Simulation summary

* CrPd3Au2 (space group C2/m), W substituting for Cr, 1 in 6: BEEF-vdW (remark: not the ground state) DOS within ~0.4 eV of E$_{F}$ 0.711 states/eV per atom, degree of spin polarisation around E$_{F}$ 39.58 %, M$_{tot}$ per cell 18.19 μ_B, largest single-site spin moment (m$_{max}$) 3.255 μ_B
* InTi$_{3}$ (space group I4/mmm, no. 139), (100)-oriented surface, 6.0 Å film: vdW-DF3-opt2 DOS within ~0.2 eV of E$_{F}$ 1.707 states/eV per atom
* BeZnTe2, (010) film, about 8 Å thick ({11-20} on the underlying hexagonal axes), with S for the outermost Te: HSE06 hybrid DFT electron affinity χ 2.87 eV
* Pd$_{4}$HfMg$_{3}$ (space group P4/mmm, no. 123), (110)-oriented surface, 11.5 Å film: DFT (PBEsol) E$_{surf}$ 1.34 J m⁻²
* Y2MnAsO8 (space group #119), (100)-oriented surface, 10.6 Å thin film: optPBE-vdW largest single-site spin moment (m$_{max}$) 1.551 μ_B
* SnNi$_{5}$Se$_{2}$ (space group I4/mmm, no. 139), nanosheet, 2 layers: rVV10 E$_{vac}$ − E$_{F}$ 4.85 eV
* Al$_{3}$GaAs$_{2}$Sb$_{2}$ (space group R3m, no. 160), neutral Sb on the As site (SbAs) (next to 4 Al), 32-atom cell, from the pure elements: rVV10 (remark: doubtful: it includes the strain energy of another functional's geometry) ΔE$_{f}$ 0.78 eV
* NaICl2 (space group P63/mmc), (10-10) surface, 11.4 Å film: HSE06 hybrid DFT average nearest-neighbor distance 2.617 Å, separation of the film's two opposite outermost atomic planes 10.23 Å, minimum interatomic distance 2.551 Å
* GaPdCaSr (space group Amm2, no. 38): TM DOS within ~0.2 eV of E$_{F}$ 0.612 states/eV per atom, average electron speed at the Fermi level 4.581 10⁵ m/s
* Ta$_{2}$CuO$_{6}$ (space group P$\bar{1}$, no. 2), (001)-oriented surface, 11.9 Å film: DFT (PBEsol) (remark: not the ground state) electron affinity χ 4.28 eV
* Mo$_{7}$W$_{5}$ (space group C2/m, no. 12): r²SCAN+rVV10 (remark: doubtful) DOS within ~0.4 eV of E$_{F}$ 0.500 states/eV per atom
* InAlMgTe$_{4}$ (space group Ama2, no. 40): WC hole effective mass (harmonic mean over directions) 0.389 m0
* SnCaTeO$_{6}$ (space group P312, no. 149): r2SCAN meta-GGA hole effective mass (harmonic mean over directions) 3.556 m0
* NbZr$_{4}$N$_{4}$ (space group I4/m, no. 87): vdW-DF3-opt1 (remark: doubtful: it includes the strain energy of another functional's geometry) ΔE$_{f}$ -1.76 eV/atom
* NbZrNO$_{3}$ (space group P2$_{1}$, no. 4), Hf-on-Zr substitution (HfZr), 1 in 4: HSE06 hybrid DFT a 5.059 Å, b-axis lattice constant 5.086 Å, c 5.282 Å, doped-site bond distance d$_{avg}$, averaged over the 7 nearest neighbours 2.158 Å, ΔV$_{atom}$/V$_{atom}$ -0.152 %
* VCs$_{2}$F$_{4}$ (space group I4/mmm, no. 139), (001)-oriented surface, 7.3 Å film: HSE06 hybrid DFT (remark: not the ground state) E$_{surf}$ 0.07 J m⁻²
* Sn$_{3}$S$_{4}$Se$_{2}$, nanosheet: DFT-LDA electron affinity χ 5.49 eV
* NbS$_{2}$, P-on-S substitution (PS) in a sheet, 1 in 24: DFT (PBEsol) E$_{vac}$ − E$_{F}$ 5.41 eV
* AgNCO (space group P2$_{1}$/m, no. 11), In-on-Ag substitution (InAg), 1 in 8: GW (G0W0@r²SCAN) computed maximum gap around the Fermi energy 4.414 eV, computed occupied-unoccupied gap 4.414 eV
* Nb4N5 (space group I4/m): HSE12 DOS within ~0.4 eV of E$_{F}$ 0.144 states/eV per atom
* GaZn$_{3}$Cu (space group Cmcm, no. 63), (100)-oriented surface, 8.6 Å film: r²SCAN+D3(BJ)-ATM (remark: doubtful) DOS within ~0.2 eV of E$_{F}$ 0.316 states/eV per atom
* AgUCsSe$_{3}$ (space group Cmcm, no. 63), (110)-oriented surface, 12.1 Å film: DFT (PBEsol) E$_{surf}$ 0.51 J m⁻²
* ordered Cd$_{0.125}$Zn$_{0.875}$O (space group Pmm2, no. 25), N-on-O substitution (NO) (site 1 of 5), 1 in 16: HSE06 hybrid DFT (remark: doubtful: the cell isn't fully relaxed) computed maximum gap around the Fermi energy 0.480 eV, computed occupied-unoccupied gap 0.000 eV, M$_{tot}$ per cell 1 μ_B, largest single-site spin moment (m$_{max}$) 0.569 μ_B
* Ag$_{8}$Sc (space group I4/mmm, no. 139), (100)-oriented surface, 8.6 Å film: r²SCAN+SOC E$_{vac}$ − E$_{F}$ 4.28 eV
* imiterite (HgAg$_{2}$S$_{2}$) (space group P2$_{1}$/c, no. 14): HSE06 hybrid DFT computed minimum vertical band gap 1.480 eV
* Zn$_{2}$Pb$_{3}$S$_{2}$Te$_{3}$ (space group Cm, no. 8), neutral vacant Te site (VTe) (site 2 of 3), 30-atom cell, from the pure elements: HSE06 hybrid DFT ΔE$_{f}$ 1.65 eV
* Cu$_{2}$La$_{2}$SrBaS$_{6}$ (space group Amm2, no. 38): HSE06 hybrid DFT median photon energy of the optical transitions 6.867 eV
* Cu$_{3}$Pt (space group I4/mmm, no. 139), (100)-oriented surface, 9.3 Å film: MEAM (force field) E$_{surf}$ 1.67 J m⁻²
* ZnPdLa$_{2}$ (space group P2$_{1}$/m, no. 11), neutral vacant Zn site (VZn), 32-atom cell, from the pure elements: r2SCAN meta-GGA ΔE$_{f}$ 0.88 eV
* CdK$_{2}$GeSe$_{4}$ (space group I$\bar{4}$2m, no. 121), (100)-oriented surface, 4.0 Å film: HSE06 hybrid DFT ionization energy 6.05 eV
* H$_{3}$OBr (space group R3m, no. 160): HSE06+D3 computed minimum vertical band gap 5.728 eV, hole effective mass (harmonic mean over directions) 1.495 m0
* HgZrS$_{2}$ (space group R$\bar{3}$m, no. 166), (11$\bar{2}$0)-oriented surface, 7.2 Å film: GW (G0W0@r²SCAN) computed energy gap 2.91 eV